EtCp + O → cyclo[C(CHCH₃)CHCHCHCH] + OH (all species adsorbed on Ru(0001)); RPBE//rev-vdW-DF2; ΔE‡ from the separately adsorbed reactants: 1.34 eV
the reaction CCHCHC* + O* → CCHCC* + OH* on Mo(110); rev-vdW-DF2 (remark: this method missed its lab check); ΔE‡ from the separately adsorbed reactants: 2.22 eV
cyclo[CCCH₂CH₂CHCHCHCH₂]* + O* → cyclo[CCCH₂CH₂CCHCHCH₂]* + OH* on Rh(211); RPBE//rev-vdW-DF2; ΔE‡ from the separately adsorbed reactants: 2.08 eV